Simulation summary

PET-OMat-S (machine-learned potential) predicts that CN7Si6 (Pm, #6) (far configuration) has a pairwise interaction energy ΔE_int (positive = repulsive) of 0.112 eV.
DFT-PBEsol gives In2S3 (P61) a formation energy per atom of -0.56 eV/atom. Experimentally, In2S3 (I41/amd) has a formation enthalpy of -0.7371 eV/atom (298 K).
HSE06@PBE predicts that a (0001) slab of low quartz (silicon dioxide) (9.1 Å thick layer) has a calculated bandgap energy of 5.62 eV. As measured, bulk SiO2 (quartz, P3121) has a band gap of 9.0 eV (approximate).
vdW-DF-cx gives a sheet of Sn2SSe (P21/m) (1 layer) an IP of 4.48 eV.